Calculated properties

Crystal & System & Functional & Remark & Result \\
\hline
CH$_{2}$CH(CH$_{2}$)O* + O* → CH$_{2}$CH(CH)O* + OH* on Rh(100) & - & RPBE//rev-vdW-DF2 & - & activation energy E$_{a}$ (reference: reactants adsorbed separately) 1.10 eV \\
Al2O3 on cation-terminated In0.5Ga0.5As(001) & Al atom (bonded to 3 O at 1.70 to 1.80 Å and 1 In at 2.79 Å; 1.9 Å from the defect's centre; 2.6 Å into the amorphous Al2O3 from the interface) at an O vacancy (charge 0; 0.8 Å into the amorphous Al2O3 from the interface) in a stack & HSE06 ΔSCF & atoms' shifts narrowly missed their lab check; one small model of the interface; the alloy is an ordered stand-in; atoms move off their sites; the frozen core made Al's shifts 12% off in test molecules & Al 2p XPS peak shift toward higher binding energy from the average position inside the amorphous Al$_{2}$O$_{3}$ before the defect is introduced -0.81 eV \\
a-GaZnO (Ga:Zn = 1:1) & Ga atom (bonded to 4 O; 3.05 Å from the defect) at interstitial H (charge +1; as a hydroxyl; nearest metals Zn at 2.3 Å, Zn at 2.3 Å, Ga at 2.4 Å, Zn at 2.5 Å and Ga at 3.0 Å) & LAK on r2SCAN geometries & such values missed their lab check; a learned potential made the glass & C_Q (e²qQ/h) of ⁷¹Ga -9.4 MHz \\
reaction Ti(CH3)2Cp2* → Ti(CH3)2(Cp)* + (Cp)* on Si-terminated C54-TiSi2(111) precovered with 8.8 Cl per nm² & slab cell with a surface area of 1.82 nm² & harmonic transition-state theory on optB88-vdW//rev-vdW-DF2 & the same calculation in rev-vdW-DF2 missed its lab check on clean surfaces' barriers; the barrier may be far too high, as the path may not begin at the reactant's lowest pose; the surface itself rearranges; counts from the reactant's rearranged layer; the top may be too high, as its layer is in a higher form than the reactant's; may include a further rebuilding of the surface; a lower path may have been missed; only an estimate, as no saddle converged; may be too fast, as any rise to the separated fragments isn't counted & log10 γ (reaction probability per gas-phase collision with the surface, no blocking by the layer, 300 °C) -15.4 \\
hydroxylated monoclinic HfO$_{2}$(-111) surface (2.3 terminal OH/nm², 2.3 bridging OH/nm²) & surface Hf atom (bonded to 5 O, and to O of the adsorbate; 1.5 Å below the adsorbate-free surface's top heavy atom) beside intact adsorbed HCHO, 0.76 nm⁻² coverage & PBEsol ΔSCF on r2SCAN+rVV10 geometries & its lab check passed, but had no case like this; a bond of the surface opens; less sure for a transition metal in a compound & XPS chemical shift of Hf 4f7/2 from the substrate component -0.11 eV \\
Al(CH$_{3}$)$_{2}$Cl on the Al-terminated (110) surface of Al$_{3}$Ta precovered with 17.9 Ta/nm² & slab cell with a surface area of 1.4 nm² & rev-vdW-DF2 & a bond is so stretched that an adsorbate may be little more than its pieces; an adsorbed state may be short-lived; it may split as it lands & shortest Al-Ta distance (adsorbate Al, surface Ta) 2.66 angstrom; shortest C-Ta distance (adsorbate C, surface Ta) 2.50 angstrom; shortest H-Ta distance (adsorbate H, surface Ta) 2.22 angstrom; shortest Cl-Ta distance (adsorbate Cl, surface Ta) 2.52 angstrom; maximum Al–C bond distance in the adsorbate 2.10 angstrom; intra-adsorbate C–H bond length 1.14 angstrom \\
clean (10-10)-oriented InN surface & neutral Be atom on In's site, in-plane supercell area 1.61 nm² & r2SCAN+rVV10 & this method missed its lab check; may include the trapping of the dopant's carrier & ΔE$_{seg}$ from layer 6 to the surface layer, negative when the atom prefers the surface layer -1.92 eV; segregation energy from the sixth atomic layer to the second atomic layer, negative if favourable -0.78 eV; segregation energy from the sixth atomic layer to the third atomic layer, negative if favourable -0.43 eV; energy of the atom in the fourth layer relative to the sixth layer -0.16 eV \\
unsupported defect-free monolayer hexagonal BN carrying a single silicon atom & - & r2SCAN+rVV10 & r2SCAN+rVV10 missed the one such barrier measured; bonds of the sheet break open; the atom probably desorbs more easily than it passes; assumes that the spin changes freely & through-sheet diffusion barrier measured from the landing position 5.47 eV \\